Calculated properties

ordered Sr0.5Ca0.5S in R-3m was studied in PET-MAD-S 1.6 (machine-learned potential), where its B0 equals 56 GPa.
Within SevenNet-l3i5 (machine-learned potential), Rh2AgZn3 in P4/mmm is found to have a B0 of 135 GPa.
barium carbonate in R3m ((0001) in-plane biaxial strain of +1%) was studied in PBEsol, where its strain energy equals 0.880 meV atom⁻¹ and its mean in-plane stress σ∥ (positive = tensile) equals 0.974 GPa.
SiGe in I213 (on the lattice of SiSn) was studied in PBEsol, where its mean nearest-neighbor separation equals 2.436 Å and its average of the 4 shortest interatomic distances from the Ge site equals 2.561 Å.
Within LDA, MoTi2HfN4 in P3m1 is found to have a calculated band-gap energy of 0.00 eV.
ZnSrSb in C2/m was studied in PBEsol, where its B0 equals 42 GPa.
HfSnS4 in C2/m was studied in HSE06+D3(BJ) (remark: without LO-TO splitting), where its highest Γ-point phonon frequency equals 350 cm⁻¹.
Within SG4, germanium monotelluride in Cmcm is found to have an electronic DOS in a window of about ±0.2 eV centered on the Fermi energy of 0.239 states/eV per atom and an average vF of 4.776 10⁵ m/s.